r2SCAN+D3(BJ) run on CdSbI [P21/m], sheet, 2-layer finished: cleavage energy E_cl = 0.19 J/m²